DFT (LDA) run on Ag2Zn2In2Se3S3 (P1) (remark: doubtful: it includes the strain energy of another functional's geometry) finished: alloy formation enthalpy from the Cm parent compounds AgZnInS₃ and AgZnInSe₃ = 4.352 meV atom⁻¹